r2SCAN+rVV10 run on 4H-SiC(112̄0), clean before adsorbing 3.7 Cl nm⁻², 1.07 nm² cell finished: mean Bader charge per added chlorine atom bonded to 1 Si = -0.78 e, r(Cl-Si), average bond length for added Cl atoms bonded to 1 Si = 2.060 angstrom
r2SCAN+rVV10 run on HCl/Y₂O₃(111) (bixbyite phase, coverage 9.3 nm⁻², clean starting surface), 1.94 nm² cell (remark: a rebuilt layer, which a real surface needn't reach) finished: mean Bader charge per added chlorine atom bonded to 3 Y = -0.76 e, r(Cl-Y), average bond length for added Cl atoms bonded to 3 Y = 2.791 angstrom
r2SCAN+rVV10 run on Mo(100) surface carrying 2.5 adsorbed bromine atoms per nm², with no termination before adsorption, 0.79 nm² cell (remark: r2SCAN+rVV10's magnetism here may be an artefact) finished: mean Bader charge per added bromine atom bonded to 4 Mo = -0.63 e, r(Br-Mo), average bond length for added Br atoms bonded to 4 Mo = 2.799 angstrom
r2SCAN+rVV10 run on restructured clean m-ZrO₂(001) after substituting 2 F for each of 11.2 O atoms per nm², 1.07 nm² cell (remark: a rebuilt layer, which a real surface needn't reach) finished: mean Bader charge per added fluorine atom bonded to 2 Zr = -0.76 e, r(F-Zr), average bond length for added F atoms bonded to 2 Zr = 2.119 angstrom
r2SCAN+rVV10 run on initially bare GaN(101̄0), after replacing 4.1 N per nm² by 3 Br each, 0.99 nm² cell (remark: a rebuilt layer, which a real surface needn't reach) finished: mean Bader charge per added bromine atom bonded to 1 Ga = -0.48 e, r(Br-Ga), average bond length for added Br atoms bonded to 1 Ga = 2.293 angstrom
r2SCAN+rVV10 run on initially bare Ag(111), after adsorbing 1.2 N per nm², 0.86 nm² cell finished: mean atoms-in-molecules (AIM) charge on added N attached to 3 Ag in an fcc hollow = -0.82 e, average bond distance r(N–Ag) at the fcc adsorption site (added N coordinated by 3 Ag) = 2.071 angstrom
r2SCAN+rVV10 run on β-Si₃N₄(0001) surface with OH and NH densities of 6.0 and 6.0 per nm², after 1.3 HF per nm² were adsorbed, 1.50 nm² cell (remark: a rebuilt layer, which a real surface needn't reach; the starting surface has a lower form) finished: mean Bader charge per added hydrogen atom bonded to 1 N = 0.38 e, r(H-N), average bond length for added H atoms bonded to 1 N = 1.014 angstrom
r2SCAN+rVV10 run on Ru(101̄0) surface carrying 2.2 adsorbed sulfur atoms per nm², with no termination before adsorption, 0.92 nm² cell (remark: r2SCAN+rVV10's magnetism here may be an artefact) finished: mean Bader charge per added sulfur atom bonded to 4 Ru = -0.55 e, r(S-Ru), average bond length for added S atoms bonded to 4 Ru = 2.384 angstrom
r2SCAN+rVV10 run on initially bare ZrN(100), after replacing 2.4 N per nm² by 2 O each, 0.84 nm² cell (remark: a rebuilt layer, which a real surface needn't reach) finished: mean Bader charge per added oxygen atom bonded to 4 Zr = -1.44 e, r(O-Zr), average bond length for added O atoms bonded to 4 Zr = 2.285 angstrom
r2SCAN+rVV10 run on initially bare NbN(100), after replacing 2.6 N per nm² by 3 Cl each, 0.78 nm² cell finished: mean Bader charge per added chlorine atom bonded to 1 Nb = -0.53 e, r(Cl-Nb), average bond length for added Cl atoms bonded to 1 Nb = 2.323 angstrom
r2SCAN+rVV10 run on fluorinated anatase TiO₂(001) (4.7 nm⁻² terminal F) after O→F exchange of 3.1 O nm⁻², 2 F per O, 1.28 nm² cell (remark: a rebuilt layer, which a real surface needn't reach) finished: mean Bader charge per added fluorine atom bonded to 2 Ti = -0.72 e, r(F-Ti), average bond length for added F atoms bonded to 2 Ti = 1.982 angstrom
r2SCAN+rVV10 run on 0.9 N atoms nm⁻² on initially bare CoSi₂(111) ending in a Si-Co-Si trilayer, 1.10 nm² cell (remark: a rebuilt layer, which a real surface needn't reach; r2SCAN+rVV10's magnetism here may be an artefact) finished: mean Bader partial charge of newly added nitrogen bonded to 1 cobalt and 3 silicon = -2.08 e, mean N–Si interatomic distance for added N bonded to 1 Co and 3 Si = 1.901 angstrom, mean Co–N bond length for added N bonded to 1 Co and 3 Si = 1.868 angstrom
r2SCAN+rVV10 run on Co(0001) surface carrying 14.3 adsorbed chlorine atoms per nm², with no termination before adsorption, 0.63 nm² cell (remark: a rebuilt layer, which a real surface needn't reach) finished: mean Bader charge per added chlorine atom bonded to 3 Co = -0.50 e, r(Cl-Co), average bond length for added Cl atoms bonded to 3 Co = 2.345 angstrom
r2SCAN+rVV10 run on restructured C54 TiSi₂(001) with 7.7 Br nm⁻² adsorbed on the initially bare surface, 1.57 nm² cell (remark: a rebuilt layer, which a real surface needn't reach) finished: mean Bader charge per added bromine atom bonded to 1 Ti = -0.53 e, r(Br-Ti), average bond length for added Br atoms bonded to 1 Ti = 2.418 angstrom
r2SCAN+rVV10 run on TiN(100) surface carrying 2.8 adsorbed sulfur atoms per nm², with no adsorbates beforehand, 0.71 nm² cell (remark: a rebuilt layer, which a real surface needn't reach) finished: mean Bader charge per added sulfur atom bonded to 1 Ti = -0.79 e, r(S-Ti), average bond length for added S atoms bonded to 1 Ti = 2.109 angstrom
r2SCAN+rVV10 run on initially bare monoclinic WO3(001), after adsorbing 1.8 HCl per nm², 1.08 nm² cell finished: mean Bader charge per added hydrogen atom bonded to 1 O = 0.64 e, r(H-O), average bond length for added H atoms bonded to 1 O = 0.978 angstrom